At the sX-LDA level, trigonal ZrTaSe3Te in P3m1 (at 4 GPa) shows a N(E) within ~0.2 eV of E_F of 0.592 states/eV per atom.